Simulation summary

DFT (PBEsol) predicts that Sc2Pd2Ga (Immm) has a density of electronic states g(E) within roughly 0.4 eV on either side of the Fermi level of 0.706 states/eV per atom.
DFT (PBEsol) gives a neutral Sc vacancy in ScNi4Cu (F-43m) (24-atom cell) a density of electronic states g(E) within roughly 0.4 eV on either side of the Fermi level of 1.040 states/eV per atom.
DFT (PBEsol) predicts that TiCoGe (Pnma) has a density of electronic states g(E) within roughly 0.4 eV on either side of the Fermi level of 0.769 states/eV per atom, a GH of 85.46 GPa, an E_Hill of 221.4 GPa, a Poisson's ratio (Hill) of 0.295, a polycrystalline longitudinal sound velocity of 6.288 km/s and a vt (polycrystal) of 3.390 km/s.
DFT (PBEsol) predicts that RuRhCoNi2 (Cm) has a density of electronic states g(E) within roughly 0.4 eV on either side of the Fermi level of 1.492 states/eV per atom, a spin polarization ratio near the Fermi energy of -10.61 %, a maximum site-projected spin moment of 0.957 Bohr magnetons and a mixing energy relative to RuRhCo3 and RuRhNi3 in the Cm structure of 13.24 meV atom⁻¹.
rMS-RPBEl predicts that the Ga_Sn defect in Heusler MnCo2Sn (Ga doping level: 12.5%) has a density of electronic states g(E) within roughly 0.4 eV on either side of the Fermi level of 0.476 states/eV per atom, a spin polarization ratio near the Fermi energy of 44.30 %, a total spin moment per cell of 39.5 Bohr magnetons and a maximum site-projected spin moment of 3.355 Bohr magnetons.
r2SCAN meta-GGA predicts that HfPtPdCu (I-4m2) has a density of electronic states g(E) within roughly 0.4 eV on either side of the Fermi level of 0.343 states/eV per atom.
HSE06 hybrid DFT gives the O_N defect in LaVN2 (P31) (1 of 18 replaced) a density of electronic states g(E) within roughly 0.4 eV on either side of the Fermi level of 0.458 states/eV per atom.
MS-PBEl gives the neutral N_i defect in Mg2Rh (Cmcm) (36-atom host supercell) a density of electronic states g(E) within roughly 0.4 eV on either side of the Fermi level of 0.294 states/eV per atom.
r2SCAN+D3(BJ) predicts that Sb substituting for P in Y4PSe2S (P2/m) (1 in 4) has a density of electronic states g(E) within roughly 0.4 eV on either side of the Fermi level of 0.372 states/eV per atom.
DFT (PBEsol) predicts that the Sc_Ta defect in TiTaMoRu (F-43m) (1 of 8 replaced) has a density of electronic states g(E) within roughly 0.4 eV on either side of the Fermi level of 0.739 states/eV per atom.
optB88-vdW gives ruthenium monoboride (Immm) a density of electronic states g(E) within roughly 0.4 eV on either side of the Fermi level of 0.350 states/eV per atom.
DFT (PBEsol) predicts that the neutral Al_Sn defect in Pt9AlSn2 (P4/mmm) (24-atom host supercell) has a density of electronic states g(E) within roughly 0.4 eV on either side of the Fermi level of 0.468 states/eV per atom.